DFT (r2SCAN) gives CeRh2Si (010) in Cmcm, No. 63 an E_surf of 1.30 J/m².
r2SCAN+rVV10 predicts that the (011) surface of InSe3 in P1 has an E_surf of 0.18 J/m².
r2SCAN+rVV10 gives the (201) surface of As2Se3 in C2/m an E_surf of 0.22 J/m².
DFT (r2SCAN) predicts that Li4MgPd6Ag4Si16 (711) in F-43m, No. 216 has an E_surf of 1.08 J/m².
r2SCAN+rVV10 gives Hf2GaC (20-21) in P6_3/mmc, No. 194 an E_surf of 2.34 J/m².
DFT (r2SCAN) predicts that the (101) surface of sodium yttrium orthosilicate (NaYSiO4) in Pnma, No. 62 has an E_surf of 1.14 J/m².
DFT (r2SCAN) predicts that Y4Zr3O12 (20-1) in P-1, No. 2 has an E_surf of 1.19 J/m².
DFT (r2SCAN) predicts that the (20-21) surface of indium mononitride (InN) has an E_surf of 1.73 J/m².
DFT (r2SCAN) predicts that Ag2HgSnTe4 (101) in I-4, No. 82 has an E_surf of 0.23 J/m².
DFT (r2SCAN) gives the (110) surface of PaPt2Al in Fm-3m (remark: perhaps lowered by a distortion) an E_surf of 1.08 J/m².
DFT (r2SCAN) predicts that the (041) surface of ThSc4 in Cmmm has an E_surf of 1.24 J/m².
r2SCAN+rVV10 predicts that Ag2InGaTe4 (101) in I-4, No. 82 has an E_surf of 0.42 J/m².
r2SCAN+rVV10 predicts that the (110) surface of bismuth nickel oxide (BiNiO3) in P2_1/c, No. 14 has an E_surf of 1.32 J/m².
r2SCAN+rVV10 predicts that Ag2MgSiTe4 (001) in I-42m, No. 121 (remark: may be polar) has an E_surf of 0.87 J/m².
r2SCAN+U predicts that NiCrO4·H2O (011) in C2/c, No. 15 has an E_surf of 0.49 J/m².
DFT-PBEsol predicts that Zr2SnN (10-10) in P6_3/mmc, No. 194 has an E_surf of 1.42 J/m².
DFT (r2SCAN) predicts that the (110) surface of Cu2BeGeSe4 in I-42m has an E_surf of 0.45 J/m².
DFT (r2SCAN) predicts that YMgZn2 (211) in Fm-3m, No. 225 has an E_surf of 1.29 J/m².
DFT (r2SCAN) gives Ni3PtSi4 (012) in P2_1/m, No. 11 (treated as non-magnetic) an E_surf of 1.56 J/m².
DFT (r2SCAN) gives Sc2B3C2 (101) in Cmmm, No. 65 an E_surf of 1.55 J/m².
r2SCAN+rVV10 gives Nb3B3C (010) in Cmcm, No. 63 an E_surf of 2.63 J/m².
DFT (r2SCAN) predicts that Ca2(O2)F2 (11-1) in C2/m, No. 12 has an E_surf of 0.55 J/m².
DFT (r2SCAN) predicts that the (100) surface of Ag2CdSiS4 in Pna21 has an E_surf of 0.28 J/m².
DFT (r2SCAN) gives MgHgZn2S4 (110) in I-42m, No. 121 an E_surf of 0.49 J/m².
DFT (r2SCAN) predicts that Sr2CaSi2N2 (31-1) in P2_1/m, No. 11 has an E_surf of 0.84 J/m².
r2SCAN+rVV10 gives orthorhombic magnesium silicon nitride (120) an E_surf of 2.49 J/m².
r2SCAN+rVV10 predicts that Mg4Se3S (11-20) in R3m, No. 160 has an E_surf of 0.65 J/m².
DFT (r2SCAN) gives the (110) surface of Sm4RhIn in F-43m an E_surf of 1.11 J/m².
r2SCAN+rVV10 gives RbTbZnTe3 (010) in Cmcm, No. 63 an E_surf of 0.30 J/m².
r2SCAN+rVV10 predicts that the (101) surface of dicalcium lead tetraoxide (Ca2PbO4) in Pbam, No. 55 has an E_surf of 1.23 J/m².
DFT (r2SCAN) predicts that YTa3O9 (102) in P2_1/m, No. 11 has an E_surf of 1.07 J/m².
r2SCAN+rVV10 gives the (10-10) surface of SbTe2 in P-3m1 an E_surf of 0.26 J/m².